[r²SCAN] ZrOsP in P-62m (remark: with spin-orbit coupling): formation energy ΔE_cp relative to the most competing phases = 38 meV per atom
[r2SCAN+rVV10] AcLaO2S in P3m1: formation energy ΔE_cp relative to the most competing phases = 10 meV per atom
[r2SCANh] Sr23CePoTe7O48 in P-1 (remark: with spin-orbit coupling): formation energy ΔE_cp relative to the most competing phases = 26 meV per atom
[r²SCAN] CaInNaO4Sr in P2/c: formation energy ΔE_cp relative to the most competing phases = 28 meV per atom
[r2SCAN+rVV10] Cd14SnTe16 in P-42m: formation energy ΔE_cp relative to the most competing phases = 7 meV per atom
[r²SCAN] C3In2Mn6 in P42/m: formation energy ΔE_cp relative to the most competing phases = 93 meV per atom, density of states at the Fermi level = 0.31 per eV per atom
[r2SCAN+rVV10] Bi31GdO16Se32 in P4mm: formation energy ΔE_cp relative to the most competing phases = 55 meV per atom, atomisation energy per atom = 3.49 eV/atom
[r²SCAN] Hf2NZn2 in P-1: formation energy ΔE_cp relative to the most competing phases = 156 meV per atom, density of states at the Fermi level = 0.27 per eV per atom
[r²SCAN] BaGd7Sc8HO15 in Cm: formation energy ΔE_cp relative to the most competing phases = 157 meV per atom
[r2SCAN+rVV10] Br6SnV2 in P-1: formation energy ΔE_cp relative to the most competing phases = 78 meV per atom
[r2SCAN+U] V2O5 in P4/n: formation energy ΔE_cp relative to the most competing phases = -61 meV per atom
[r2SCAN+rVV10] BiLaO2Te in I4mm (remark: with spin-orbit coupling): formation energy ΔE_cp relative to the most competing phases = 72 meV per atom
[r²SCAN] AlNbPt in Cmcm: formation energy ΔE_cp relative to the most competing phases = 37 meV per atom, atomisation energy per atom = 6.00 eV/atom, density of states at the Fermi level = 0.54 per eV per atom
[r²SCAN] ordered Ta0.5Nb0.5C in P63/mmc: formation energy ΔE_cp relative to the most competing phases = -12 meV per atom, density of states at the Fermi level = 0.17 per eV per atom
[r2SCAN+rVV10] K2Pt2In in P-3m1 (remark: with spin-orbit coupling): formation energy ΔE_cp relative to the most competing phases = 94 meV per atom
[r²SCAN] Mo8Nb12Pd7S32Sc2Se8 in R3m: formation energy ΔE_cp relative to the most competing phases = 59 meV per atom, atomisation energy per atom = 5.02 eV/atom, density of states at the Fermi level = 0.29 per eV per atom